Calculated properties

crystal & symmetry & case & functional & remark & net moment [μB per atom] & measured \\
\hline
FeSn & P6/mmm & on the lattice of FeGe & r²SCAN & - & 0.9 & - \\
Au2MnBa & P4/mmm & +1% biaxial strain in the (110) plane & PBEsol & - & 1.1 & - \\
rhombohedral manganese selenide & R-3m, #166 & - & AM05+U & - & 0.0 & - \\
MnFe2NiB2 & Fmm2 & +5.4% shear strain between [100] and [010] & r²SCAN & - & 1.2 & - \\
cubic nickel(II) sulfide & Fm-3m, #225 & - & PBE & - & 0.0 & - \\
monoclinic Li$_{3}$CuNi$_{4}$O$_{8}$ & C2/m, #12 & - & r²SCAN & - & 0.5 & - \\
tetragonal YFe$_{2}$B$_{2}$ & I4/mmm, #139 & -4.5% biaxial strain in the (100) plane, other dimensions held & PBE & - & 0.3 & - \\
MoVS4 & P-6m2 & -2% uniaxial strain along [1-100] & rev-vdW-DF2 & - & 0.1 & - \\
rhombohedral TiPTe$_{3}$ & R-3, #148 & - & LDA & - & 0.0 & - \\
rhombohedral PdNi & R-3m, #166 & +1.5% biaxial strain in the (0001) plane & revTPSS & - & 0.5 & - \\
LiSiVO5 & P21/m & - & PBE+U & - & 0.0 & - \\
hexagonal CaNi$_{9}$Ag$_{2}$ & P6$_{3}$/mmc, #194 & - & PBE & - & 0.3 & - \\
K4CuCrS4 & I222 & - & PBEsol & - & 0.3 & - \\
CsTiICl2 & P4/mmm & -2.25% uniaxial strain along [100] & revPBE & - & 0.4 & - \\
tetragonal MnFePtNi & P4mm, #99 & +3% biaxial strain in the (100) plane & PBE & - & 0.0 & - \\
epsilon-HFeO2 & Pmn21 & - & HSE03 & - & 1.2 & - \\
NiAs-type chromium antimonide & P6$_{3}$/mmc, #194 & spins ferromagnetic & SCAN & - & 1.5 & - \\
L11 CoPt & - & spins ferromagnetic & PBEsol & - & 1.1 & CoPt (CuAu type, P4/mmm): saturation moment per atom 1 μB (0 K, ordered state) \\
Zr2Co21B6 & Fm-3m & - & PBE & - & 0.7 & - \\
tetragonal NaCuVN$_{2}$ & P-4m2, #115 & - & r²SCAN & - & 0.2 & - \\
HfNi5 & F-43m & +1.5% uniaxial strain along [110] & PBE & doubtful & 0.1 & - \\
hexagonal CsTiBr$_{3}$ & P6$_{3}$/mmc, #194 & - & r²SCAN & doubtful: the k-mesh, or the interpolation on it, may be too coarse & 0.4 & - \\
tetragonal MnHg$_{2}$S$_{3}$ & I-4m2, #119 & - & optB86b-vdW & - & 0.0 & - \\
cubic KMnH$_{3}$ & Pm-3m, #221 & - & PBEsol & - & 0.8 & - \\